Computed values

compound & symmetry & system & theory & remark & result \\
\hline
BaAg$_2$SnS$_4$ & I222, orthorhombic & - & PBEsol+D3(BJ) & doubtful: it includes the strain energy of another functional's geometry & heat of formation -0.84 eV atom⁻¹ \\
Mo$_2$TiSi$_3$ & Amm2, orthorhombic & uniaxial [010] strain of +1.5%, laterally clamped & r²SCAN & without LO-TO splitting & highest phonon wavenumber at q = 0 (without LO–TO splitting) 394 cm^-1 \\